At the vdW-DF-cx level, Ta2ZrNbSi2 (Fmm2) (remark: doubtful: it includes the strain energy of another functional's geometry) shows a formation energy from the elements of -0.63 eV per atom. At the LDA level, Co3Ni2 (R-3m) (remark: doubtful: it includes the strain energy of another functional's geometry) shows a formation energy from the elements of 0.03 eV per atom. According to LAK, InSr3O (Pm-3m) has a formation energy from the elements of -1.46 eV per atom. According to LDA, Nb2HfN (P4/nmm) has a formation energy from the elements of -1.04 eV per atom. At the HSE level, CuRhAg2 (P4mm) (remark: doubtful: it includes the strain energy of another functional's geometry) shows a formation energy from the elements of 0.12 eV per atom. At the LDA level, Zn3S2Te (I-4m2) shows a formation energy from the elements of -0.69 eV per atom. According to TPSS, ReTiSi (P-62m) has a formation energy from the elements of -0.77 eV per atom. At the HSE level, Cu2HfSi2 (I4/mmm) (remark: doubtful: it includes the strain energy of another functional's geometry) shows a formation energy from the elements of -0.39 eV per atom. According to GGA-PBEsol, RuMgO4F (C2/m) has a formation energy from the elements of -1.53 eV per atom. According to r²SCAN, Zn3MgO4 (Cmcm) (remark: doubtful: it includes the strain energy of another functional's geometry) has a formation energy from the elements of -1.95 eV per atom. According to r²SCAN, In2B5N4As3 (Cm) has a formation energy from the elements of -0.08 eV per atom. At the r2SCAN+D3(BJ) level, In2SeMoO8 (Cmmm) shows a formation energy from the elements of -1.53 eV per atom.